* OH-terminated α-cristobalite SiO₂(101), 4.9 single SiOH/nm², reaction O-Hf(NEtMe)3* + H2Se → O-Hf(NEtMe)2(SeH)* + HNEtMe (co-reactant's ligand exchange; following O-H* + Hf(NEtMe)4 → O-Hf(NEtMe)3* + HNEtMe; the grafted Hf is bonded to one O and one OH of the surface), surface cell area 1.63 nm²: HSE06-D3(BJ)//r2SCAN+rVV10 (remark: not checked against measurements) adsorption energy of the reactant before it reacts (negative values mean binding) -0.52 eV, energy change from the separated reactants to the separated products, at the energetically preferred site found -0.69 eV
* clean (101̄0) surface of GaN strained in-plane by +3.0%, reaction Ga(CH3)3(g) → Ga(CH3)2* + CH3* (dissociative adsorption; Ga(CH3)2 goes to the N atom and CH3 to the Ga atom) at two bonded surface atoms (bare Ga and bare N), surface cell area 1.40 nm²: RPBE//r2SCAN+rVV10 (remark: not checked against measurements) adsorption energy of the reactant before it reacts (negative values mean binding) -0.16 eV, overall reaction energy, from the separated reactants to the product -1.18 eV
* H-passivated Si₀.₂₅Ge₀.₇₅(001)-2×1, except at the reaction site, pseudomorphic to Si with −3.0% in-plane strain, reaction SiHCl3(g) → SiHCl2* + Cl* (dissociative adsorption) at the two atoms of one dimer (bare Si and bare Si), surface cell area 2.36 nm²: HSE06-D3(BJ)//r2SCAN+rVV10 with a ωB97M-V cluster correction (remark: not checked against measurements; one random arrangement of the alloy) adsorption energy of the reactant before it reacts (negative values mean binding) -0.55 eV, overall reaction energy, from the separated reactants to the product -2.54 eV
* Si0.5Ge0.5(100)-(2×1), with one H on each dimer atom, reaction Si-H* + SiH3(NiPr2) → Si-SiH3* + HNiPr2 (ligand exchange on a hydrogen-ended surface), 1.22 nm² cell: r2SCAN+rVV10 (remark: not checked against measurements; one random arrangement of the alloy) adsorption energy of the reactant before it reacts (negative values mean binding) -0.45 eV, energy change on going from the separated reactants to the separated products -0.03 eV